We ran GGA-PBEsol on In2CuGa3O6 in C2/m and found that its electronic density of states near the Fermi level (within about 0.4 eV) is 0.213 states/eV per atom.
We ran r2SCAN+rVV10 on Ni4BiP3Te4 in P3m1, #156 and found that its electronic density of states near the Fermi level (within about 0.4 eV) is 0.452 states/eV per atom, its highest Gamma-point phonon wavenumber of the calculated cell is 300.5 cm⁻¹ and its formation energy referenced to the P3m1 phases of NiPTe and NiBiTe is 7.295 meV per atom.
When CuAgIn4Sn4 in Amm2, #38 is calculated with SOGGA, the electronic density of states near the Fermi level (within about 0.4 eV) is 0.443 states/eV per atom.
When TaZr2Si3C6 in P3m1, #156 is calculated with MN12-SX (remark: doubtful: the average over energy may be far from the value at the Fermi level itself, and can even change the other way), the electronic density of states near the Fermi level (within about 0.4 eV) is 0.194 states/eV per atom.
When Sr6Mg3Zn2Cu in Cmmm, #65 is calculated with r2SCAN+D4, the electronic density of states near the Fermi level (within about 0.4 eV) is 0.777 states/eV per atom.
When CrRh2Sn in I4/mmm, #139 is calculated with rev-vdW-DF2+SOC, the electronic density of states near the Fermi level (within about 0.4 eV) is 0.622 states/eV per atom, the largest on-site spin moment is 2.798 μ_B and the largest orbital moment magnitude on any atom is 0.021 μ_B.
When Co2RhNi3Mg6 in Immm, #71 ((001) biaxial strain, ε∥ = +2%, ε⊥ = 0) is calculated with r2SCAN+SOC, the electronic density of states near the Fermi level (within about 0.4 eV) is 0.689 states/eV per atom, the ΔE vs. the undeformed cell is 8.362 meV per atom and the direction-averaged in-plane stress σip (positive for tension) is 4.656 GPa.
We ran optPBE-vdW on L12 TaCo3 and found that its electronic density of states near the Fermi level (within about 0.4 eV) is 1.097 states/eV per atom.
We ran r2SCAN+SOC on Pd3Al in I4/mcm, #140 and found that its electronic density of states near the Fermi level (within about 0.4 eV) is 0.518 states/eV per atom.
When CrFe2Ir9 in P-3m1 is calculated with TM, the electronic density of states near the Fermi level (within about 0.4 eV) is 0.967 states/eV per atom, the spin polarization around the Fermi energy is 27.95 % and the largest on-site spin moment is 2.830 μ_B.
When Sn4Ge7C in P3m1, #156 is calculated with SOGGA, the electronic density of states near the Fermi level (within about 0.4 eV) is 0.236 states/eV per atom.
We ran LDA on Hf5TiS6 in P-62m, #189 (biaxially strained by +2% in the (0001) plane) and found that its electronic density of states near the Fermi level (within about 0.4 eV) is 0.174 states/eV per atom, its ΔE vs. the undeformed cell is 10.43 meV per atom and its direction-averaged in-plane stress σip (positive for tension) is 5.298 GPa.